Calculated properties

We ran r2SCAN+SOC on a substitutional sulfur impurity at the phosphorus site in Ni5InP in P4/mmm, #123 (1 in 4) (remark: doubtful: the average over energy may be far from the value at the Fermi level itself, and can even change the other way) and found that its density of states within about 0.4 eV of the Fermi level is 0.408 states/eV per atom. When ordered Ag2Sn0.5Si0.5STe2 in Cm, #8 is calculated with PET-OMAD-S (machine-learned potential), the volume is 27.4 Å³/atom. When Dy2Pd2Cd in P4/mbm, #127 is calculated with r2SCAN (remark: doubtful: the cell isn't fully relaxed), the volume is 22.3 Å³/atom. We ran mBEEF on a (11-20)-oriented Li2UN2 surface in P-3m1, #164 (6.9 Å film) and found that its work function is 2.60 eV. When a (11-20)-oriented CaYPt4Sn2 surface in P-6m2, #187 (11.3 Å film) is calculated with PET-MAD-S 1.6 (machine-learned potential), the surface energy is 1.20 J/m2. When a substitutional arsenic impurity at the aluminum site (site 3 of 3) in FeAl6 in Cmcm, #63 (1 in 24) is calculated with HSE12, the density of states within about 0.4 eV of the Fermi level is 0.250 states/eV per atom. We ran PBE0 on Tc substituting for Re in RbReO4 in I41/a (1 in 8) and found that its theoretical widest gap near the Fermi level is 5.971 eV and its theoretical gap between filled and empty levels is 5.971 eV. When the neutral zinc vacancy in ZnP2O4H4 in Pmma, #51 (44-atom cell, from the pure elements) is calculated with optB88-vdW (remark: doubtful: it includes the strain energy of another functional's geometry), the formation energy is 6.78 eV. When ordered LiCdInTe2.5Se0.5 in P1, #1 is calculated with PBEsol (remark: doubtful), the mean electronic relative permittivity is 7.852 and the long-wavelength refractive index (mean over directions) is 2.802. We ran LDA on WRh2 in I41/amd, #141 and found that its density of states within about 0.4 eV of the Fermi level is 0.795 states/eV per atom. We ran HISS on LiBa2AgP2 in P-6m2, #187 and found that its theoretical widest gap near the Fermi level is 1.340 eV and its theoretical gap between filled and empty levels is 1.340 eV. We ran rev-vdW-DF2 on a substitutional cobalt impurity at the nickel site in Sr2NiSi3 in Pmm2, #25 (1 in 4) (remark: doubtful: it includes the strain energy of another functional's geometry) and found that its substitution energy is 0.58 eV. When a substitutional hafnium impurity at the niobium site (6-fold site) in LuAlNb2O8 in P1, #1 (1 in 6) is calculated with PET-OMat-S+D3(BJ) (machine-learned potential), the substitution energy is -1.13 eV. When ordered MgAcGeI0.25Br0.75 in Pm, #6 is calculated with B3PW91 (remark: doubtful: it includes the strain energy of another functional's geometry), the energy of mixing from MgAcGeBr and MgAcGeI in the R-3m structure is 0.437 meV/atom. We ran PBEsol on AuIn2 in I4/mcm, #140 (remark: doubtful) and found that its density of states within about 0.4 eV of the Fermi level is 0.329 states/eV per atom. We ran r2SCAN on the (11-20) surface of Cd3HgS2Te2 in P3m1 (10.9 Å film) and found that its ionization energy is 5.45 eV. When a (100)-oriented CuInSn surface in P4/nmm, #129 (9.0 Å film) is calculated with r2SCAN, the surface energy is 0.59 J/m2. When a neutral silver antisite on the tungsten site in W3Ag in Pm-3m, #221 (32-atom cell) is calculated with r2SCAN, the density of states within about 0.4 eV of the Fermi level is 0.550 states/eV per atom. We ran LDA on P substituting for O (2-fold site) in Ba3As2O8 in R-3m (1 in 16) (remark: doubtful: differences from other cells or methods may come from unequal k-meshes, smearings or other settings) and found that its largest spin moment on one atom is 0.719 μB. We ran HSE06 on a neutral native lithium interstitial in Li3As (lithium arsenide) in P63/mmc, #194 (24-atom cell) and found that its theoretical gap between filled and empty levels is 0.000 eV. We ran PBEsol on the (100) surface of LaMn2GeSi in I4mm (4.0 Å film) and found that its work function is 3.79 eV. We ran HSE06 on a substitutional selenium impurity at the chlorine site (4-fold site) in Rb2AgBiCl6 (rubidium silver bismuth chloride) in I4/m, #87 (1 in 18) and found that its theoretical widest gap near the Fermi level is 2.506 eV and its theoretical gap between filled and empty levels is 0.000 eV. When the (10-10) facet of WB4 (tungsten tetraboride) in P63/mmc, #194 (7.6 Å film) is calculated with r2SCAN, the work function is 5.33 eV. We ran HSE06 on a 2D form of Cu2MoSe4 in I-42m, #121 (3 layers) and found that its ionization energy is 5.86 eV. We ran v2-sregTM on the (110) surface of Sr4CaZn in P4/mmm (11.1 Å film) and found that its work function is 2.71 eV. We ran r2SCAN on a substitutional indium impurity at the silver site (next to 1 Ag and 11 Pt) in Pt13Ag3 in Amm2, #38 (1 in 6) and found that its density of states within about 0.4 eV of the Fermi level is 1.084 states/eV per atom. We ran LDA on the (010) surface of Cs2Ge3Te5 in C2/m (8.7 Å film) and found that its work function is 4.39 eV. When a (11-20) film of Zr2InN (about 10 Å thick (on the ordered crystal's own axes), with Ga for the outermost In) is calculated with r2SCAN, the theoretical band gap is 0.00 eV. When a (100)-oriented TlSe-type In0.5Ga0.5Te surface in I4/mcm, #140 (8.3 Å film) is calculated with r2SCAN, the ionization energy is 5.36 eV. We ran HSE03 on a (001)-oriented Ta2Mn surface in I4/mmm, #139 (9.7 Å film) and found that its work function is 4.36 eV. When a neutral zinc antisite on the magnesium site in MgLaCuZn in F-43m, #216 (32-atom cell) is calculated with r2SCAN, the mean outward shift of the defect site's first shell of neighbours is -0.024 Å and the largest shift of a host atom is 0.038 Å. We ran HSE06 on Co8NiB2Si4 in I-42m, #121 and found that its density of states within about 0.4 eV of the Fermi level is 0.443 states/eV per atom.